At the HSE06 hybrid DFT level, Mg on Al's site next to interstitial H in alpha-Al2O3 [R-3c] (charge +2, spin 1, about C1 symmetry) shows a net spin on all the Al atoms of -0.04 electrons, a net spin on all the H atoms of 0.00 electrons, a net spin on all the Mg atoms of 0.00 electrons and a net spin on all the O atoms of 2.04 electrons.